First-principles data

We ran DFT-PBEsol on LiCaBi (F-43m) and found that its energy of formation is -0.73 eV per atom.